crystal, space group, case, theory, remark, result
Ti, "P63/mmc, #194", "free-standing (10-11) slab, 1.11 nm thick,, atomic layers: 10, termination: Ti (both surfaces), as-cut outer layer spacing: 0.37 Å", r2SCAN, "magnetic here, unlike the bulk, perhaps spuriously; functionals differ widely on its moments", largest atomic magnetic moment 1.12 μB; lowest atomic magnetic moment (negative if opposed to the largest) -1.12 μB; net sum of the atomic magnetic moments (per 10-atom cell) 0.00 μB
Mo2N, "I41/amd, #141", "free-standing (100) slab, 0.21 nm thick,, number of atomic layers N = 1", PBEsol on rescaled r²SCAN geometries, -, largest atomic magnetic moment 1.52 μB; lowest atomic magnetic moment (negative if opposed to the largest) -1.52 μB; net sum of the atomic magnetic moments (per 6-atom cell) 0.00 μB
HfSi2, "Cmcm, #63", "free-standing [100] NW (diameter 0.92 nm), Hf5Si10 per period, 15 atoms in total", r2SCAN, "partly reconstructed from the ideal cut; magnetic here, unlike the bulk, perhaps spuriously; its moments gain little, and may vanish with more k-points", largest atomic magnetic moment 0.16 μB; lowest atomic magnetic moment (negative if opposed to the largest) -0.01 μB; net sum of the atomic magnetic moments (per 15-atom cell) 0.48 μB
OsSi, "Pm-3m, #221", "free-standing (100) slab, 0.73 nm thick,, 5 atomic layers, symmetric Si termination", PBEsol on rescaled r²SCAN geometries, a lower magnetic state may have been missed; functionals differ widely on its moments, largest atomic magnetic moment 0.00 μB